| Compound | Space group | Functional | Result |
|---|---|---|---|
| triclinic HgAsP | P-1, No. 2 | r2SCAN+rVV10 | resistivity times mean free path along worst axis 30.9 ×10⁻¹⁶ Ω m² |
| hexagonal ScFe<sub>6</sub>Sn<sub>6</sub> | P6/mmm, No. 191 | r2SCAN | mean Bader charge (Sc) 1.45 e; mean Bader charge (Fe) 0.01 e; mean Bader charge (Sn) -0.25 e |
| triclinic aluminium thiophosphate | P-1, No. 2 | r2SCAN+SOC | valence spin splitting 0.00 meV; valence spin splitting coefficient α 0.00 eV Å; conduction spin splitting 0.00 meV; conduction spin splitting coefficient α 0.00 eV Å |
| monoclinic Hf<sub>2</sub>TaTe<sub>6</sub> | C2/m, No. 12 | r2SCAN+rVV10 | volume 30 Å³ per atom |
| tetragonal Sc<sub>5</sub>Ni<sub>4</sub>Pt | P4/mmm, No. 123 | r2SCAN | reflectance (450 nm) 34 %; reflectance (550 nm) 34 %; reflectance (633 nm) 43 %; reflectance (650 nm) 46 % |
| monoclinic Cs<sub>4</sub>ZnS<sub>3</sub> | P2<sub>1</sub>/c, No. 14 | r2SCAN+rVV10 | mean Bader charge (Cs) 0.77 e; mean Bader charge (Zn) 0.76 e; mean Bader charge (S) -1.29 e |
| tetragonal Ca<sub>2</sub>LaGaO | P4/mmm, No. 123 | r2SCAN | reflectance (450 nm) 45 %; reflectance (550 nm) 45 %; reflectance (633 nm) 45 %; reflectance (650 nm) 45 % |
| rhombohedral chromium gallium carbide | R3m, No. 160 | r2SCAN | elastic constant (C11) 286 GPa; elastic constant (C12) 59.8 GPa; elastic constant (C13) 80.1 GPa; elastic constant (C33) 281 GPa; elastic constant (C44) 109 GPa; elastic constant (C14) -10.2 GPa |
| NaSnVO5 | C2/c | r2SCAN shifted to the HSE06 gap | refractive index at 589 nm (at 13° from a) 1.94; refractive index at 589 nm (at 37° from c) 1.98; refractive index at 589 nm (along b) 2.02 |
| Ba2LuInSe5 | Cmc21 | r2SCAN+rVV10 | electrons per atom (filled shells, Ba 5p) 6.0; band centre from the valence band top (filled shells, Ba 5p) -12.19 eV; electrons per atom (filled shells, Lu 5d) 1.9; electrons per atom (filled shells, Lu 4f) 14; band centre from the valence band top (filled shells, Lu 4f) -4.22 eV; electrons per atom (filled shells, In 5s) 1.0 |
| Cs2Ge4O9 | P63/m | r2SCAN shifted to the HSE06 gap | refractive index at 589 nm (across c) 1.76; refractive index at 589 nm (along c) 1.81 |
| half-Heusler ZrRhBi | - | r2SCAN | electrons per atom (filled shells, Bi 6p) 3.6; band centre from the valence band top (filled shells, Bi 6p) -3.19 eV |
| rhombohedral lead chlorobromide | R-3m, No. 166 | r2SCAN+rVV10 shifted to the HSE06 gap | onset of direct absorption at 1 per μm 3.90 eV; calculated onset above band gap 0.41 eV; onset of direct absorption at 10 per μm 4.60 eV; direct absorption at 589 nm 0.00 per μm; efficiency of an ideal solar cell 0.5 μm thick by direct absorption 0.3 % |
| Ba6Er2Ga4O15 | P2/c | r2SCAN shifted to the HSE06 gap | refractive index at 589 nm (at 40° from a) 1.89; refractive index at 589 nm (along b) 1.89; refractive index at 589 nm (at 38° from c) 1.92 |
| triclinic C<sub>18</sub>H<sub>26</sub>N<sub>2</sub>O<sub>14</sub>S<sub>2</sub> | P-1, No. 2 | r2SCAN+rVV10 shifted to the HSE06 gap | refractive index at long wavelengths 1.71; electronic permittivity 2.91; refractive index at 589 nm 1.74; birefringence at long wavelengths 0.278; birefringence at 589 nm 0.317; Abbe number 25 |
| triclinic SrBi<sub>2</sub>B<sub>4</sub>O<sub>10</sub> | P-1, No. 2 | r2SCAN | mean Bader basin volume (Sr) 16.6 Å³; mean Bader basin volume (Bi) 19.3 Å³; mean Bader basin volume (B) 1.5 Å³; mean Bader basin volume (O) 14.9 Å³ |